First-principles data

- h-BN-like Al0.75Sc0.25N with 16.7% Ga substitution on the cation sublattice, layers constrained to be planar, wz (0001) in-plane lattice, ε∥ = -2%, 1 SQS, Al28Sc12Ga8N48: r2SCAN+rVV10 (remark: not checked against measurements) energy relative to the wurtzite film 484.7 meV per formula unit
- h-BN-like GaN with 33.3% In substitution on the cation sublattice, layers constrained to be planar, wz (0001) in-plane lattice, ε∥ = -3%, 1 SQS, Ga32In16N48: DFT-LDA (remark: not checked against measurements) energy relative to the wurtzite film 626.3 meV per formula unit
- layered hexagonal (held flat) AlN with Sc on 16.7% of the cation sites, clamped to the wurtzite phase's (0001) plane at 0% biaxial strain, one quasi-random Al40Sc8N48 cell: r2SCAN meta-GGA (remark: not checked against measurements) energy relative to the wurtzite film 337.5 meV per formula unit
- h-BN-like AlN with 25% Sc substitution on the cation sublattice, layers constrained to be planar, wz (0001) in-plane lattice, ε∥ = -3%, 1 SQS, Al36Sc12N48: r2SCAN meta-GGA (remark: not checked against measurements) energy relative to the wurtzite film 534.5 meV per formula unit
- layered hexagonal (held flat) ZnO, clamped to the wurtzite phase's (0001) plane at -2% biaxial strain: RPA@r2SCAN on r2SCAN+rVV10 geometries (remark: not checked against measurements) energy relative to the wurtzite film 415.8 meV per formula unit
- h-BN-like GaN with 33.3% Sc substitution on the cation sublattice, layers constrained to be planar, wz (0001) in-plane lattice, ε∥ = -3%, 1 SQS, Ga32Sc16N48: DFT-LDA (remark: not checked against measurements) energy relative to the wurtzite film 498.1 meV per formula unit
- h-BN-like GaN with 8.33% La substitution on the cation sublattice, layers constrained to be planar, wz (0001) in-plane lattice, ε∥ = +2%, 1 SQS, Ga44La4N48: DFT (PBEsol) (remark: not checked against measurements) energy relative to the wurtzite film 405.9 meV per formula unit
- h-BN-like AlN with 8.33% Lu substitution on the cation sublattice, layers constrained to be planar, wz (0001) in-plane lattice, ε∥ = +2%, 1 SQS, Al44Lu4N48: r2SCAN meta-GGA (remark: not checked against measurements) energy relative to the wurtzite film 267.5 meV per formula unit
- h-BN-like Al0.67Sc0.33N with 8.33% Ga substitution on the cation sublattice, layers constrained to be planar, wz (0001) in-plane lattice, ε∥ = -1%, 1 SQS, Al28Sc16Ga4N48: DFT (PBEsol) (remark: not checked against measurements) energy relative to the wurtzite film 272.9 meV per formula unit
- layered hexagonal AlN co-doped with 25 cat% Mg and 12.5 cat% Ta, held flat, wz (0001) in-plane lattice, ε∥ = 0%, 1 SQS, Al30Mg12Ta6N48: r2SCAN meta-GGA (remark: not checked against measurements) energy relative to the wurtzite film 235.0 meV per formula unit
- h-BN-like GaN with 8.33% Sc substitution on the cation sublattice, layers constrained to be planar, wz (0001) in-plane lattice, ε∥ = +2%, 1 SQS, Ga44Sc4N48: r2SCAN meta-GGA (remark: not checked against measurements) energy relative to the wurtzite film 415.7 meV per formula unit
- layered hexagonal (held flat) GaN, clamped to the wurtzite phase's (0001) plane at -1% biaxial strain: r2SCAN+rVV10 (remark: not checked against measurements) energy relative to the wurtzite film 642.7 meV per formula unit